With RPBE, we obtain for Cl substituting for Al at the Σ11 (113)[1-10] symmetric tilt grain boundary in L12 Al3Sc (0.9 solute atoms per nm²) (remark: not checked against measurements) a segregation energy from the same sort of site in bulk Al3Sc (negative if bound) (most stable site) of -1.28 eV.